the reaction HI* + O* → OH* + I* on Mo/Si-terminated tetragonal MoSi2(110) by rev-vdW-DF2 → length of the breaking I-H bond in the transition state 1.70 Å, length of the forming H-O bond in the transition state 1.71 Å, modulus of the imaginary harmonic frequency of the transition structure on a rigid slab 162 cm-1, net QTAIM charge on the adsorbate in the transition state -1.41 e, zero-point vibrational energy correction to the forward reaction barrier -0.01 eV
reaction HI* → H* + I* on Mo(110) precovered with 2.3 acac per nm², 1.75 nm² cell, acac: acetylacetonate by rev-vdW-DF2 (remark: the layer has a lower arrangement that the search missed; the saddle is mainly another motion than the bond's breaking) → length of the breaking I-H bond in the transition state 1.70 Å, modulus of the imaginary harmonic frequency of the transition structure on a rigid slab 522 cm-1, net QTAIM charge on the adsorbate in the transition state -0.05 e, zero-point vibrational energy correction to the forward reaction barrier -0.02 eV